Simulation summary

face-centered cubic Ta by LDA → density of electronic states g(E) within roughly 0.2 eV on either side of the Fermi level 1.207 states/eV per atom, average band velocity magnitude at E_F 5.833 10⁵ m/s
AsCu5Ti (P4/mmm, tetragonal), with the lattice vectors of TiNi5As by r²SCAN → density of electronic states g(E) within roughly 0.2 eV on either side of the Fermi level 0.597 states/eV per atom
RhSn2 (I4/mcm, tetragonal), ε_biax = -1% in the (110) plane by PBEsol → density of electronic states g(E) within roughly 0.2 eV on either side of the Fermi level 0.387 states/eV per atom, total energy per atom referenced to zero strain 3.143 meV/atom, direction-averaged in-plane stress σ_ip (positive for tension) -2.393 GPa
Al4CaPd2Si2Sr (C2, monoclinic), ε_biax = -1.2% in the (100) plane by r²SCAN+rVV10+SOC → density of electronic states g(E) within roughly 0.2 eV on either side of the Fermi level 0.264 states/eV per atom
IrNb2Ru5 (Pmmm, orthorhombic) by LDA → density of electronic states g(E) within roughly 0.2 eV on either side of the Fermi level 1.062 states/eV per atom
AlPd2Y (P63/mmc, hexagonal) by BLYP → density of electronic states g(E) within roughly 0.2 eV on either side of the Fermi level 0.577 states/eV per atom
GeMn4Te5 (R-3m, rhombohedral) by PBEsol (remark: not the ground state) → density of electronic states g(E) within roughly 0.2 eV on either side of the Fermi level 0.582 states/eV per atom, spin polarization near E_F -28.59 %, modulus of rigidity (Hill average) 31.29 GPa, VRH-averaged elastic modulus E 75.63 GPa, stiffness matrix element C11 82.35 GPa, stiffness matrix element C12 17.42 GPa
Ca2Zn6SiGe (Amm2) by r²SCAN → density of electronic states g(E) within roughly 0.2 eV on either side of the Fermi level 0.253 states/eV per atom
Mn4CoPtNi4 (P4/m) by HSE06 (remark: not the ground state) → density of electronic states g(E) within roughly 0.2 eV on either side of the Fermi level 0.387 states/eV per atom, spin polarization near E_F -38.11 %, maximum atom-resolved spin moment 3.897 Bohr magnetons
CoInNiSb (Pmma, orthorhombic), ε_biax = +1.5% in the (100) plane by HSE06 (remark: doubtful: the cells may be in different spin or electronic states, so their differences needn't come from the stated change) → density of electronic states g(E) within roughly 0.2 eV on either side of the Fermi level 0.318 states/eV per atom, spin polarization near E_F 6.40 %, maximum atom-resolved spin moment 1.644 Bohr magnetons
Mo2Nb3Ru5 (P4/mmm, tetragonal) by r²SCAN+D3(BJ) → density of electronic states g(E) within roughly 0.2 eV on either side of the Fermi level 1.055 states/eV per atom
ScTiP2 (R-3m) by N12 → density of electronic states g(E) within roughly 0.2 eV on either side of the Fermi level 0.491 states/eV per atom, average band velocity magnitude at E_F 4.444 10⁵ m/s
Co3MnPt2 (C2/m, monoclinic) by HSE06 → density of electronic states g(E) within roughly 0.2 eV on either side of the Fermi level 0.283 states/eV per atom, spin polarization near E_F -32.43 %, maximum atom-resolved spin moment 3.997 Bohr magnetons
Hf3Sn (Pm-3m, cubic) by HSE12 → density of electronic states g(E) within roughly 0.2 eV on either side of the Fermi level 0.468 states/eV per atom, average band velocity magnitude at E_F 5.063 10⁵ m/s
Ge3Ru4Ti (I4/mmm, tetragonal) by HISS → density of electronic states g(E) within roughly 0.2 eV on either side of the Fermi level 0.114 states/eV per atom
Au2NiSn (R3m, rhombohedral), applied [1-100]–[0001] shear of +3.6% by PBEsol+SOC → density of electronic states g(E) within roughly 0.2 eV on either side of the Fermi level 0.563 states/eV per atom, average band velocity magnitude at E_F 5.946 10⁵ m/s